Sc2O2S (P63/mmc) (wavelength: 589) was studied in HSE06 with independent particles, at 589 nm, where its refractive index n at 589 nm from the HSE06 band structure (below the direct band gap) equals 2.34 and its birefringence Δn at 589 nm from the HSE06 band structure (for a photon energy below the direct gap) equals 0.032.

Zn₃BeS₄ (I4̄2m, No. 121) (bands: hse06, direction: fastest, kelvin: 300, field: 100, length: 50, height: 1.0) was studied in ensemble Monte Carlo (on r2SCAN's valleys corrected by HSE06, with an input set by hand) (remark: with an input chosen by hand), where its electron ⟨v⟩ over the first 50 nm travelled at F = 100 kV/cm equals 1.75 10⁷ cm/s and its electron mobility parallel to the electric field (Monte Carlo) equals 390 cm²/(V s).

Within Boltzmann equation in r2SCAN+U, Li₃Ni₅O₁₀ (P1, No. 1) (remark: without scattering by spins) is found to have a κL,max/κL,min at 300 K from the r²SCAN+U phonon BTE of 5.00, a lattice thermal conductivity along the least conductive direction at 300 K (BTE, r2SCAN+U) of 2.71 W m-1 K-1 and an orientation-averaged phonon thermal conductivity at T = 300 K from r²SCAN+U Boltzmann transport calculations of 9.54 W m-1 K-1.

Within r2SCAN, Nb₃Al₂C(310) surface (P4₁32, No. 213) is found to have an E_vac − EF of 4.1 eV.

CaY₂BeO₅ (Pnma, No. 62) was studied in r2SCAN, where its E_f equals -3.4 eV/atom.

Mn₃WO₆ (R3̄, No. 148) was studied in derived from displacements and Berry phases for the dielectric response (r2SCAN+U+rVV10), where its lowest polar transverse optical phonon frequency ωTO equals 75 cm^-1.

cubic cadmium peroxide (Pa3̄, No. 205) was studied in PBE0, where its atomic volume equals 13 Å^3/atom.

Within HSE06, MgZn₃O₄ (Cm, No. 8) is found to have a largest principal value of the lattice thermal conductivity tensor at 300 K (HSE06, phonon BTE) of 36.49 W m-1 K-1.

Within Boltzmann equation in r2SCAN, AgCuCdSiSe₄ (I4̄, No. 82) is found to have a proportion of κL due to wave-like phonon tunnelling at 300 K (Boltzmann equation, r2SCAN) of 9.71 %, a ratio of maximum to minimum directional lattice thermal conductivity at 300 K from the Boltzmann transport equation with the r2SCAN functional of 1.21, a κ_lat along the lowest-conductivity axis (T = 300 K, BTE, r²SCAN) of 1.01 W m-1 K-1, a ⟨Γ/ω⟩ (phonon BTE, r2SCAN, 300 K) of 4.29 % and a lattice thermal conductivity (κxx + κyy + κzz)/3 at 300 K (r2SCAN, BTE) of 1.15 W m-1 K-1.

K₄OsO₅ (C2, No. 5) was studied in r2SCAN, where its atomic volume equals 18 Å^3/atom.

Cu₂HgSnTe₃Se (Cm, No. 8) was studied in r2SCAN+rVV10, with independent particles, where its k_film(365 nm) equals 1.73 and its optical constant n of the film at a wavelength of 365 nm equals 3.03.

Zr2CoNi (Fm-3m) was studied in r2SCAN, where its highest magnetic moment on any atom equals 1.50 Bohr magnetons, its saturation magnetic polarisation Js equals 0.02 T and its spin polarization ratio at the Fermi energy (absolute value) equals 3 %.